formula, case, theory, remark, free-surface segregation energy from a substitutional site in bulk Rh (negative if bound) (solute on the TiN fracture surface) [eV]
Ag at the coincidence interface of Rh(111) with Ti-terminated TiN(111), "one solute atom per 1.00 nm², matched at 16:13 surface cells, rotated by 13.9°, TiN strained by -0.4% and -0.4%", r2SCAN meta-GGA, "not checked against measurements; an idealized interface, with no sites tried inside the TiN; the conductor would break within itself first", -1.24